tetragonal HgPb2ZnS4 in P-42m, no. 111 by DFT (PBEsol) -> volume 27.7 Å³ per atom
tetragonal ordered Hf0.5Zr1.5Pd in P4mm, no. 99, at 2 GPa by DFT-LDA -> density of states within about 0.2 eV of the Fermi level 0.655 states/eV per atom